crystal, symmetry, theory, result
Bi3In3La2, Pmmm, r2SCAN+rVV10, average La Bader charge 1.36 e; average In Bader charge -0.25 e; average Bi Bader charge -0.66 e
AgPt2Y, P4/mmm, DFT (r2SCAN), V/N 17.9 Å3/atom